Computed values

Al-doped, O-deficient Pca2_1 Hf0.5Zr0.5O2 with Al on 6.25% of cation sites and O vacancies on 1.56% (charge-compensating) plus 1.56% (uncompensated) of the O sites (zero external stress, one Hf15Zr15Al2O62 SQS supercell, one domain, index 1 for the long axis and 3 for the polar axis, pointing along P relative to fluorite) was studied in DFT-PBEsol (remark: not checked against measurements), where its piezoelectric constant d33 equals -2.7 pm/V, its piezoelectric constant d31 equals -4.5 pm/V, its piezoelectric constant d32 equals -1.3 pm/V, its piezoelectric constant d15 equals -8.3 pm/V, its piezoelectric constant d24 equals 13.1 pm/V and its piezoelectric constant d33,f of a clamped film (along c) equals -4.32 pm/V.

Within r2SCAN+rVV10, polar orthorhombic (Pca21) HfO2 with Al on 3.12% of the cation sites, Gd on 3.12% of the cation sites and compensating vacancies on 1.56% of the O sites (stress-free, one quasi-random Hf30AlGdO63 cell, single domain, axis 1 the long one and 3 along the polarization as counted from fluorite) (remark: not checked against measurements) is found to have a piezoelectric constant d33 of -2.2 pm/V, a piezoelectric constant d31 of -3.5 pm/V, a piezoelectric constant d32 of -1.6 pm/V, a piezoelectric constant d15 of -2.7 pm/V, a piezoelectric constant d24 of 7.7 pm/V and a piezoelectric constant d33,f of a clamped film (along c) of -3.67 pm/V.

Lu-doped polar orthorhombic ZrO2 (Pca2₁) with Lu on 6.25% of cation sites and charge-compensating vacancies on 1.56% of O sites (zero external stress, one Zr30Lu2O63 SQS supercell, one domain, index 1 for the long axis and 3 for the polar axis, pointing along P relative to fluorite) was studied in DFT-HSE06 (remark: not checked against measurements), where its piezoelectric constant d33 equals -1.2 pm/V, its piezoelectric constant d31 equals -3.3 pm/V, its piezoelectric constant d32 equals -2.6 pm/V, its piezoelectric constant d15 equals -3.4 pm/V, its piezoelectric constant d24 equals 7.5 pm/V and its piezoelectric constant d33,f of a clamped film (along c) equals -2.95 pm/V.

wurtzite Al0.67Sc0.33N doped with 4.17% Lu on the cation sites (unstressed single-domain crystal, disorder represented by a single Al30Sc16Lu2N48 quasirandom cell) was studied in DFT-HSE06 (remark: the same calculation in r2SCAN+rVV10 missed its lab check), where its piezoelectric constant d33 equals 26.9 pm/V, its piezoelectric constant d31 equals -9.6 pm/V, its piezoelectric constant d15 equals -2.1 pm/V and its piezoelectric constant d33,f of a clamped film (along c) equals 13.62 pm/V.

Within DFT-PBEsol, wurtzite-structure Zn0.67Mg0.33O with 2.08% cation-site occupancy by zirconium and 2.08% charge-compensating metal-site vacancies (unstressed single-domain crystal, disorder represented by a single Zn30Mg16ZrO48 quasirandom cell) (remark: the same calculation in r2SCAN+rVV10 missed its lab check) is found to have a piezoelectric constant d33 of 27.5 pm/V, a piezoelectric constant d31 of -10.9 pm/V, a piezoelectric constant d15 of -10.0 pm/V and a piezoelectric constant d33,f of a clamped film (along c) of 12.36 pm/V.

polar orthorhombic (Pca2_1) ZrO2, Gd on 6.25% of cation sites, Ga on 6.25% of cation sites, compensating O vacancies on 3.12% of O sites (zero external stress, one Zr28Gd2Ga2O62 SQS supercell, one domain, index 1 for the long axis and 3 for the polar axis, pointing along P relative to fluorite) was studied in DFT-PBEsol (remark: not checked against measurements; uncertain, as one strain is very soft; functionals disagree widely), where its piezoelectric constant d33 equals -0.9 pm/V.

Within DFT-r2SCAN, Ba-doped polar orthorhombic Hf0.25Zr0.75O2 (Pca2₁) with Ba on 6.25% of cation sites and charge-compensating vacancies on 3.12% of O sites (zero external stress, one Zr23Hf7Ba2O62 SQS supercell, one domain, index 1 for the long axis and 3 for the polar axis, pointing along P relative to fluorite) (remark: not checked against measurements) is found to have a piezoelectric constant d33 of -2.1 pm/V, a piezoelectric constant d31 of -3.4 pm/V, a piezoelectric constant d32 of -5.2 pm/V, a piezoelectric constant d15 of -6.5 pm/V, a piezoelectric constant d24 of 5.6 pm/V and a piezoelectric constant d33,f of a clamped film (along c) of -4.67 pm/V.

Within DFT (LDA), wurtzite AlN with Lu on 33.3% of the cation sites (stress-free, one quasi-random Al32Lu16N48 cell, single domain) (remark: the same calculation in r2SCAN+rVV10 missed its lab check) is found to have a piezoelectric constant d33 of 21.1 pm/V, a piezoelectric constant d31 of -8.4 pm/V, a piezoelectric constant d15 of -3.7 pm/V and a piezoelectric constant d33,f of a clamped film (along c) of 10.79 pm/V.

wurtzite AlN with 25% Zn and 25% Zr on the cation sublattice (unstressed single-domain crystal, disorder represented by a single Al24Zn12Zr12N48 quasirandom cell) was studied in DFT (LDA) (remark: the same calculation in r2SCAN+rVV10 missed its lab check), where its piezoelectric constant d33 equals 26.7 pm/V, its piezoelectric constant d31 equals -9.9 pm/V, its piezoelectric constant d15 equals -4.0 pm/V and its piezoelectric constant d33,f of a clamped film (along c) equals 14.05 pm/V.

Within DFT-PBEsol, wurtzite GaN with Gd on 4.17% of the cation sites (stress-free, one quasi-random Ga46Gd2N48 cell, single domain) (remark: the same calculation in r2SCAN+rVV10 missed its lab check) is found to have a piezoelectric constant d33 of 3.4 pm/V, a piezoelectric constant d31 of -1.7 pm/V, a piezoelectric constant d15 of -3.6 pm/V and a piezoelectric constant d33,f of a clamped film (along c) of 2.41 pm/V.

wurtzite ZnO doped with 66.7% Mg on the cation sites (unstressed single-domain crystal, disorder represented by a single Mg32Zn16O48 quasirandom cell) was studied in DFT-PBEsol (remark: the same calculation in r2SCAN+rVV10 missed its lab check), where its piezoelectric constant d33 equals 21.8 pm/V, its piezoelectric constant d31 equals -9.3 pm/V, its piezoelectric constant d15 equals -9.1 pm/V and its piezoelectric constant d33,f of a clamped film (along c) equals 10.29 pm/V.

wurtzite-structure Al0.67Sc0.33N with 18.8% cation-site occupancy by hafnium and 6.25% charge-compensating metal-site vacancies (unstressed single-domain crystal, disorder represented by a single Al20Sc16Hf9N48 quasirandom cell) was studied in r2SCAN+rVV10 (remark: this method missed its lab check), where its piezoelectric constant d33 equals 138.3 pm/V, its piezoelectric constant d31 equals -46.2 pm/V, its piezoelectric constant d15 equals -0.3 pm/V and its piezoelectric constant d33,f of a clamped film (along c) equals 40.31 pm/V.